Computed values

An ordered monolayer of the thiol C11H25NS (R-SH → RS* + H*, R = 11-aminoundecyl, H* on a surface anion) on bare rutile TiO2(110) was studied in optB88-vdW on rev-vdW-DF2 geometries (remark: this kind of calculation missed its lab check; sensitive to the slab's thickness; at one density or more, not every molecule is bonded to the surface; at one density or more, protons moved, so the layer isn't quite the equation's product), where its coverage Γ of lowest E per molecule (tested at 2.61, 3.49 and 5.23) equals 2.61 molecules/nm².
Within HSE06 (partly with r2SCAN force constants) + T-matrix and Boltzmann transport, a B-on-Ga substitution (B_Ga) in α-Ga2O3 (space group R-3c) (charge +4, B relaxed off the site, no free-carrier scattering, averaged over directions) (remark: the same calculation in r2SCAN missed its lab check on dopants that give free carriers; the defect's scattering is probably a little low; rough, as an atom is too loosely held to be harmonic) is found to have a defect concentration giving ΔκL/κL,0 = −10% at 300 K of 9.9e+18 per cm³ and a defect concentration giving ΔκL/κL,0 = −50% at 300 K of 1.5e+20 per cm³.
A substitutional Tc impurity at the Zn site in ZnO (zinc(II) oxide) (spin state with total moment 2 μB for defect charge +3 and 1 μB for defect charge +2) was studied in r2SCAN meta-GGA (remark: the spin is unsure; from an extrapolated curve; such barriers missed their lab check, and real ones can be far lower), where its classical thermal barrier for electron capture from the 1D configuration-coordinate model, starting charge state +3 equals 0.00 eV, its Marcus activation energy for electron capture by the defect in charge state +3 equals 0.00 eV and its Marcus barrier height for hole trapping at the defect with charge +2 equals 0.00 eV.
A surface Pd atom (bonded to H and 9 Pd, and to B of the adsorbate; 0.1 Å above the adsorbate-free surface's top heavy atom; one of 2 alike) beside reacted B2H6 (split into B2H5 (on Pd) and H (on Pd)) on Pd(111) (clean surface) (coverage 0.95 per nm²) was studied in PBEsol ΔSCF on r2SCAN+rVV10 geometries (remark: its lab check passed, but had no case like this; other products may be lower), where its binding energy of the Pd 3d5/2 photoemission line (zero at the Fermi level, calibrated using one measured line) equals 335.59 eV and its palladium 3d5/2 core-electron binding energy shift (ΔCEBE) from the same level in the substrate equals 0.51 eV.
the reaction HCHO* → HCO* + H* on Mo(110) precovered with 1.1 PhMe per nm² (1.75 nm² cell) was studied in harmonic transition-state theory on r2SCAN+rVV10//rev-vdW-DF2 (remark: the same calculation in rev-vdW-DF2 missed its lab check on clean surfaces' barriers; any barrier to entering the layer is left out), where its log10 of the reactive uptake coefficient at 300 °C, excluding site blocking by the layer equals 0.0.
Within r2SCAN on HSE06 geometries, W on Hf's site next to a vacancy of O in monoclinic HfO2 (space group P21/c) (charge -1, spin 3/2, on the O site with 3 Hf at a mean 2.08 Å, about C1 symmetry, nucleus: O with 1 W at 2.02 Å and 2 Hf at 2.02 to 2.09 Å, 2.02 Å from the atom with the most spin) (remark: in a test radical the isotropic part was over 25% off the all-electron value) is found to have an isotropic ¹⁷O hyperfine constant A_iso of -2.72 MHz and an anisotropic ¹⁷O hyperfine coupling constant b (A∥ = a + 2b) of 1.80 MHz.
Hf on Al's site next to interstitial H in wurtzite AlN (space group P63mc) (charge -1, spin 1/2, about C1 symmetry, nucleus: Al with 4 N at 1.87 to 1.90 Å, 5.38 Å from the atom with the most spin) was studied in DD-PBE0 on HSE06 geometries (remark: the isotropic part lacks core polarization), where its isotropic hyperfine parameter a for ²⁷Al equals 31.6 MHz and its axial part b of the aluminum-27 hyperfine interaction (A∥ = A_iso + 2b) equals 1.25 MHz.
Within DD-r2SCAN, a vacancy of O in wurtzite BeO (space group P63mc) (net spin 1 μB at charge -3 and 0 μB at charge -4, in a metastable form at charge -3) (remark: one charge is never the lowest (negative U); the same atoms are lower as another defect; an unsure charge correction; such values missed their lab check) is found to have a vertical PL energy, conduction band electron captured by the defect at q = -3 of 0.22 eV, an E_abs for electron photoemission to the conduction band from q = -4 (vertical) of 3.63 eV, a vertical photoluminescence energy for hole capture at charge -4 of 8.08 eV and an E_abs for hole photoemission to the valence band from q = -3 (vertical) of 11.49 eV.
Within r2SCAN on HSE06 geometries, a Sr-on-Zr substitution (Sr_Zr) in monoclinic ZrO2 (space group P21/c) (charge -1, spin 1/2, about C1 symmetry, nucleus: Sr with 7 O at 2.29 to 2.49 Å, part of the defect, 2.38 Å from the atom with the most spin) (remark: this charge is never the stable one) is found to have an atomic spin population (Voronoi partitioning) of 0.017 electrons.
A Hg-on-Al substitution (Hg_Al) in α-Al2O3 (charge +2, spin 1/2, about C1 symmetry, nucleus: Al with 6 O at 1.84 to 1.99 Å, 1.87 Å from the atom with the most spin) was studied in DD-PBE0 on HSE06 geometries, where its ²⁷Al CQ equals -1.75 MHz and its atomic spin population (Voronoi partitioning) equals -0.002 electrons.
a near-interface Si dangling bond backed by three Si, Al2O3 on Si(001) (0.5 Å into the Si from interface 2, the lower (001) face of Si against Al2O3, total charge 0, reaction: Si• + H2 → Si-H + H) was studied in LC-ωPBE (remark: one path at one site in one model; the same calculation in HSE06 missed its lab check), where its reaction energy from isolated reactants to isolated products equals 0.93 eV.
Within HSE06 ΔSCF on r2SCAN+rVV10 geometries, a C atom (bonded to 3 H and N; one of 2 alike) of intact adsorbed HNMe2 on amorphous SiO2 with 4.1 F atoms/nm² (coverage 0.69 per nm²) (remark: not checked against measurements; one small patch, and a learned potential made the glass; the surface is metastable, as it has a lower form) is found to have a C 1s XPS chemical shift relative to C bonded to 3 H and N in gaseous dimethylamine (HNMe2) of 0.96 eV.
Within r2SCAN meta-GGA, an H atom (neighbours In at 1.89 Å (which has 4 O), In at 2.12 Å (5 O); nearest O at 2.73 and 2.84 Å) at an O vacancy holding one H (charge +1; as H on metal; the missing O was bonded to 3 In and 1 Zn; nearest metals In at 2.1 Å, In at 2.2 Å, In at 2.6 Å, Zn at 3.3 Å and In at 3.4 Å) in amorphous In-Zn oxide (In:Zn = 5:1) (remark: such values missed their lab check, which had only other elements; a learned potential made the glass) is found to have a ²H quadrupole coupling C_Q (eQV_zz/h) of 0.032 MHz and a η (EFG) of 0.71.
A C atom (in C16H40N4Ta, which has no bond to the surface; bonded to 2 H, N and C; one of 6 alike) of reacted Ta(NtBu)(NEt2)3 (turned into C16H40N4Ta (with H from the slab, with no bond to the surface)) on Ru(0001) slab with H adatoms in threefold fcc sites at full monolayer coverage (coverage 0.63 per nm²) was studied in r2SCAN ΔSCF on r2SCAN+rVV10 geometries (remark: not checked against measurements; other products may be lower), where its initial-state part of the C 1s shift (relative to C bonded to 2 H, N and C in gaseous Ta(NtBu)(NEt2)3, a mean over 6 such atoms, after adding the adsorbate-free surface's work function) equals 1.91 eV.
The bound He–vacancy pair, with the vacancy on the Si site, in ZrSi2 (space group Cmcm) (the lowest of the inequivalent Si sites, He next to 4 Zr and 6 Si, including the vacancy's formation, He taken from He gas, removed Si referred to the pure element) was studied in RPBE on rescaled r2SCAN geometries (remark: not checked against measurements), where its energy of solution ΔE_sol (ZPE not included) equals 2.33 eV and its ZPE-corrected solution energy (ZPE from r2SCAN) equals 2.40 eV.
the adsorbed Ta(CO)2 species on the N-terminated (10-11) facet of ε-phase TaN was studied in r2SCAN+rVV10//rev-vdW-DF2 (remark: the same calculation in rev-vdW-DF2 missed its lab check), where its formation energy referenced to solid Ta and gas-phase CH4, H2O and H2 equals 1.48 eV.